DFT results

We ran RPBE//rev-vdW-DF2 on the reaction NbH2Cp2* → NbH2(Cp)* + (Cp)* on Si-terminated NbSi2(10-12) (remark: this method puts whole depositions too far uphill; the surface itself rearranges) and found that its reaction energy (each species adsorbed separately) is -0.66 eV. When the reaction NH3* + O* → NH2* + OH* on the W(110) surface is calculated with RPBE//rev-vdW-DF2 (remark: not checked against measurements), the reaction energy (each species adsorbed separately) is 0.57 eV. We ran RPBE//rev-vdW-DF2 on RuH2(PF3)3* → RuH(PF3)3* + H* on Ru(0001) (remark: this method puts whole depositions too far uphill) and found that its reaction energy (each species adsorbed separately) is -0.15 eV. When the reaction CH2CH* → CH2* + CH* on Cu(111) is calculated with r2SCAN+rVV10//rev-vdW-DF2 (remark: not checked against measurements), the reaction energy (each species adsorbed separately) is 1.35 eV. We ran rev-vdW-DF2//r2SCAN+rVV10 on the ligand transfer O* + SF4 → O-SF3* + F*, which hands F to a top Hf atom (originally bonded to 5 O) on clean a-HfO2 (1.19 nm² supercell) (remark: not checked against measurements; one patch of a glass that a learned potential made) and found that its reaction energy (from the separated reactants to the product) is -2.45 eV. When the etch step *TiBr2 + *Br → TiBr3(g) (the Ti is an adatom, and takes Br from the terrace) on Ti(0001) with its terrace covered by 0.8 Br per nm² (1.19 nm² supercell) is calculated with RPBE//r2SCAN+rVV10 (remark: not checked against measurements; its electronic state is in doubt; r2SCAN+rVV10's magnetism here may be an artefact), the reaction energy (to the adsorbed product in its lowest form found) is 0.30 eV. We ran optB88-vdW//rev-vdW-DF2 on the reaction Al(CH3)* + H* → Al* + CH4* on Al-terminated θ-CuAl2(001) (remark: this method puts whole depositions too far uphill) and found that its reaction energy (each species adsorbed separately) is -0.36 eV. When the etch step *Pt + *O → PtO(g) (the Pt is an adatom, and takes O from the terrace) on Pt(111) with its terrace covered by 0.9 O per nm² (1.07 nm² supercell) is calculated with RPBE//r2SCAN+rVV10 (remark: not checked against measurements; its electronic state is in doubt; the open-shell product is less sure), the reaction energy (to the separated products) is 2.32 eV and the desorption energy of the gaseous product (from its lowest adsorbed form found) is 3.05 eV. When the reaction AlH2(N(CH3)2)* → AlH2* + N(CH3)2* on Al/Ir-terminated IrAl(110) is calculated with optB88-vdW//rev-vdW-DF2 (remark: this method puts whole depositions too far uphill; a bond is so stretched that an adsorbate may be little more than its pieces), the reaction energy (each species adsorbed separately) is 0.68 eV. We ran ωB97M-V//r2SCAN+rVV10 on the reaction [C2H5O]* + Hf(NMe2)4 → NMe2* + [C2H5O]Hf(NMe2)3 (Hf(NMe2)4 = tetrakis(dimethylamido)hafnium) at a full inhibitor layer of ethanol (bound by EtOH + OH* → C2H5O* + H2O; 4.7 per nm²) on amorphous Ta2O5 with 4.7 OH per nm² (1.27 nm² cell) (remark: not checked against measurements; one patch of a glass that a learned potential made; the slab has a lower form) and found that its reaction energy (from the separated reactants to the separated products) is -0.23 eV. When the reaction SiH3Cl* → SiH2Cl* + H* on Si-terminated tetragonal WSi2(112) is calculated with r2SCAN+rVV10//rev-vdW-DF2 (remark: not checked against measurements), the reaction energy (each species adsorbed separately) is -1.35 eV. When the reaction Rh(acac)(CO)2* → Rh(acac)(CO)* + CO* on Rh(211) (acac: acetylacetonate) is calculated with r2SCAN+rVV10//rev-vdW-DF2 (remark: this method puts whole depositions too far uphill; the slab's lower magnetic state isn't used), the reaction energy (each species adsorbed separately) is -0.26 eV. We ran optB88-vdW//rev-vdW-DF2 on the reaction Al(CH3)2I* → Al(CH3)2* + I* on Al-terminated Al3Ti(110) (remark: this method puts whole depositions too far uphill; an adsorbate has partly split) and found that its reaction energy (each species adsorbed separately) is -0.08 eV. We ran RPBE//rev-vdW-DF2 on the OSiO* → SiO* + O* step on the Al-terminated γ-TiAl(110) slab (remark: not checked against measurements) and found that its reaction energy (each species adsorbed separately) is -0.36 eV. We ran rev-vdW-DF2 on the surface reaction SiH2* → SiH* + H* on the Si-terminated MnP-type RhSi(011) surface (axes b < a < c) (remark: not checked against measurements) and found that its reaction energy (each species adsorbed separately) is 0.03 eV. When the dissociation of adsorbed HCl into adsorbed Cl and H on Si-terminated tetragonal MoSi2(112) is calculated with rev-vdW-DF2 (remark: not checked against measurements), the reaction energy (each species adsorbed separately) is -1.75 eV. When SiOH* → OH* + Si* on the (110) face of Mo5Si3 terminated by Si is calculated with r2SCAN+rVV10//rev-vdW-DF2 (remark: not checked against measurements), the reaction energy (each species adsorbed separately) is 0.38 eV. When the reaction SiH3OH* → SiH3* + OH* on Si-terminated Mo3Si(110) is calculated with RPBE//rev-vdW-DF2 (remark: not checked against measurements), the reaction energy (each species adsorbed separately) is 0.26 eV. When the reaction Mg-O + HF → Mg-F + H-O of one molecule with one Mg-O bond in a-MgSiO3 (one representative site: d(Mg–O) = 2.35 Å, attacked Mg neighbors 6 O, leaving O neighbors 1 Si + 3 Mg, ∠Mg–O–X = 79°, 113°, 126° from this bond) is calculated with r2SCAN on r2SCAN+rVV10 geometries (remark: the same calculation in r2SCAN+rVV10 missed its lab check on reaction energies; a learned potential made the glass; other bonds change too; the search is unsure in glasses with a metal; the molecule falls apart with no barrier), the reaction energy (from the free gas and the empty glass, negative if favourable) is -0.48 eV. We ran r2SCAN+rVV10 on the reaction O-H* + AlMe2(OiPr) → O-AlMe(OiPr)* + CH4 (AlMe2(OiPr) = isopropoxodimethylaluminium) at a full inhibitor layer of (dimethylamino)trimethylsilane (bound by SiMe3(NMe2) + H* → SiC3H9* + C2H7N; 2.8 per nm²), less one molecule per cell, on amorphous SiO2 with 4.1 OH/nm² (surface cell area 1.45 nm²) (remark: not checked against measurements; one patch of a glass that a learned potential made; the slab has a lower form) and found that its reaction energy (from the separated reactants to the adsorbed products) is -2.11 eV. We ran RPBE//r2SCAN+rVV10 on the etch step *MoCl3 + *Cl → MoCl4(g) (the Mo is an adatom, and takes Cl from the terrace) on Mo(110) with its terrace covered by 0.9 Cl per nm² (1.12 nm² supercell) (remark: not checked against measurements; the initial surface has a lower form) and found that its reaction energy (to the adsorbed product in its lowest form found) is 0.06 eV. We ran HSE06-D3(BJ)//r2SCAN+rVV10 on the reaction H(g) + H* → H2(g) (abstraction by a radical) at a surface Ga atom on GaN (0001) face covered with adsorbed hydrogen (0.75 ML H coverage, 1.05 nm² surface cell) (remark: not checked against measurements) and found that its reaction energy (from the separated reactants to the separated products) is -0.95 eV, its reaction energy (from the separated reactants to the adsorbed products, before desorption) is -1.21 eV and its desorption energy of the gaseous product is 0.25 eV. When the reaction MoCl5 → MoCl4* + Cl* at a full inhibitor layer of aniline (bound by aniline + OH* → C6H6N* + H2O; 3.6 per nm²) on native oxide of Co metal (wurtzite CoO(0001) model, 5.7 bridging OH groups per nm²) (surface cell area 1.40 nm²) is calculated with rev-vdW-DF2//r2SCAN+rVV10 (remark: not checked against measurements; other bonds change too; this method nearly closes the oxide's gap), the reaction energy (from the separated reactants to the adsorbed products) is -2.28 eV. We ran optB88-vdW//rev-vdW-DF2 on the dissociation of Mo(NH)Br* into MoBr* and NH* on Mo/N-terminated β-Mo2N(001) (remark: this method puts whole depositions too far uphill) and found that its reaction energy (each species adsorbed separately) is 0.52 eV.